First-principles data

PuAl2 (space group Fd-3m), Hf substituting for Pu, 1 in 16; DFT-PBEsol; substitution energy E$_{sub}$ 0.41 eV
Ti$_{3}$Sn (space group Pm$\bar{3}$m), Be-for-Sn substitution, on 1 of 8 sublattice sites; r2SCAN+SOC; substitution energy E$_{sub}$ 1.45 eV
Zr$_{3}$TiN$_{4}$ (space group P$\bar{1}$), P-for-N substitution (next to 1 Ti and 5 Zr), on 1 of 16 sublattice sites; DFT-PBEsol; substitution energy E$_{sub}$ 3.45 eV
Nb$_{4}$O$_{5}$ (space group P4$_{2}$/nmc), Sn-for-Nb substitution, on 1 of 16 sublattice sites; r2SCAN+rVV10; substitution energy E$_{sub}$ 3.12 eV
In$_{2}$Ga$_{4}$PAs$_{5}$ (space group Cm), Pb-for-In substitution (next to 2 As and 2 P), on 1 of 6 sublattice sites; mBEEF (remark: doubtful: it includes the strain energy of another functional's geometry); substitution energy E$_{sub}$ 1.52 eV
Hf3N (space group R-3c), Ti substituting for Hf, 1 in 24; DFT-HSE06; substitution energy E$_{sub}$ 0.15 eV
Ti$_{2}$TaAlC$_{2}$ (space group P$\bar{3}$m1), P-for-C substitution (next to 3 Ta and 3 Ti), on 1 of 16 sublattice sites; r2SCAN+SOC (remark: doubtful); substitution energy E$_{sub}$ 1.99 eV
TiMo$_{5}$Al$_{2}$ (space group P$\bar{4}$m2), Cd-for-Al substitution, on 1 of 8 sublattice sites; DFT-r2SCAN; substitution energy E$_{sub}$ 2.37 eV
LiTiIrSi (space group F$\bar{4}$3m), Ca-for-Li substitution, on 1 of 16 sublattice sites; optB86b-vdW (remark: doubtful: it includes the strain energy of another functional's geometry); substitution energy E$_{sub}$ 2.62 eV
quadruple perovskite SrFe$_{4}$Cu$_{3}$O$_{12}$, Mn-for-Cu substitution, on 1 of 6 sublattice sites; DFT-PBEsol (remark: doubtful); substitution energy E$_{sub}$ -2.25 eV
Nb$_{12}$MoAl$_{3}$ (space group Pmmm), Hg-for-Al substitution (site 1 of 2), on 1 of 6 sublattice sites; DFT-HSE06; substitution energy E$_{sub}$ 1.02 eV
RbSr$_{2}$BiO$_{5}$ (space group Immm), S-for-O substitution (6-fold site), on 1 of 20 sublattice sites; WC (remark: doubtful: it includes the strain energy of another functional's geometry); substitution energy E$_{sub}$ 3.62 eV
InS (space group Pnnm), I substituting for S, 1 in 16; DFT-r2SCAN; substitution energy E$_{sub}$ 1.42 eV
Ca$_{2}$FeN$_{2}$ (space group C2/m), S-for-N substitution (next to 2 Fe), on 1 of 12 sublattice sites; DFT-r2SCAN (remark: not the ground state; doubtful: the cells may be in different spin or electronic states, so their differences needn't come from the stated change); substitution energy E$_{sub}$ -0.84 eV
zirconium trisulphide (ZrS$_{3}$) (space group P2$_{1}$/m), Ge-for-S substitution (site 2 of 3), on 1 of 24 sublattice sites; PET-OMat-S+D3(BJ) (machine-learned potential); substitution energy E$_{sub}$ 1.79 eV
A15 Cr$_{3}$Ge, Al-for-Ge substitution, on 1 of 8 sublattice sites; r2SCAN+rVV10+SOC; substitution energy E$_{sub}$ 0.16 eV